Calculated properties

formula; theory; remark; result
Pd single atom on a free-standing 1H-WSe₂ monolayer with a single O-for-Se substitution in the top Se layer; RPBE on r2SCAN+rVV10 geometries; not checked against measurements; "barrier to pass through the sheet from where it lands (from above) 3.81 eV; barrier to pass through the sheet from where it lands (from below) 4.03 eV"
one W atom on free-standing single-layer 1H-MoS₂ with 3 vacant S columns around one ring; RPBE on r2SCAN+rVV10 geometries; "not checked against measurements; may not be converged; leaving the opening costs more"; barrier to pass through the sheet from where it lands 2.46 eV
one Bi atom on a free-standing octahedral (1T) TiS₂ monolayer missing one S atom from the upper face and a nearest S atom from the lower face; RPBE on r2SCAN+rVV10 geometries; "not checked against measurements; the empty opening is metastable; assumes that the spin changes freely"; barrier to pass through the sheet from where it lands 1.56 eV
one Ni atom on free-standing monolayer 1H-MoSe2 with two neighbouring empty Se columns; rev-vdW-DF2 on r2SCAN+rVV10 geometries; "not checked against measurements; leaving the opening costs more"; barrier to pass through the sheet from where it lands 0.33 eV